DFT results

According to r2SCAN+rVV10, L11 PtCu in R-3m has a density of 15.96 g/cm³, an energy above competing phases of -23 meV/atom, a cohesive energy of 5.30 eV/atom and a states at Fermi level of 0.38 per eV per atom. In the lab, PtCu (hongshiite, R-3m) shows a density of 15.75 g/cm³.

According to r2SCAN+D4, NdMoBO6 in P21/c has a density of 5.18 g/cm³ and an energy above competing phases of 13 meV/atom.

At the DFT-r2SCAN level, TiSn2O6 in P42/mnm shows a density of 6.10 g/cm³, an energy above competing phases of 33 meV/atom and a cohesive energy of 5.46 eV/atom.

According to DFT-r2SCAN, ZrGeO4 (zirconium germanate) in No. 65 has a density of 5.67 g/cm³, an energy above competing phases of 146 meV/atom and a cohesive energy of 6.14 eV/atom.

At the DFT-r2SCAN level, DyHg6 in No. 123 shows a density of 13.07 g/cm³, an energy above competing phases of 25 meV/atom and a states at Fermi level of 0.39 per eV per atom.

According to r2SCAN+U, CaCo2Mn2O8 in Imm2 has a density of 4.57 g/cm³ and an energy above competing phases of 133 meV/atom.

At the DFT-r2SCAN level, ordered ZnGe0.5Si0.5N2 in No. 31 shows a density of 5.54 g/cm³, an energy above competing phases of 40 meV/atom and a cohesive energy of 4.44 eV/atom.

At the DFT-r2SCAN level, hexagonal iron monostannide shows a density of 7.91 g/cm³, an energy above competing phases of 72 meV/atom, a cohesive energy of 3.87 eV/atom and a states at Fermi level of 0.45 per eV per atom.